crystal; space group; functional; formation energy [eV per atom]
La₂TaIr₄Ge₃; No. 115; r2SCAN meta-GGA; -0.8
KGdMgTe₃; No. 63; r2SCAN+rVV10; -1.4
Ca₈As₅S; No. 82; r2SCAN+rVV10; -1.5
PtTi2Se6; C2/m; r2SCAN+rVV10; -1.0
K₃AgF₄; No. 139; r2SCAN meta-GGA; -2.5
Ag2CuSb; P4/mmm; r2SCAN meta-GGA; 0.1
Hf₃AsP₂; No. 194; r2SCAN meta-GGA; -1.3
K₃Ce₂PaSe₆; No. 12; r2SCAN+rVV10; -1.9
Cs₂Pa(BO₃)₂; No. 166; r2SCAN meta-GGA; -2.8
Na4Cr3VO8; R-3m; r2SCAN+U; -2.3
Sc₁₀Ge₃Te₃; No. 189; r2SCAN meta-GGA; -0.9
Sr2MnPd4As3; P-4m2; r2SCAN meta-GGA; -0.8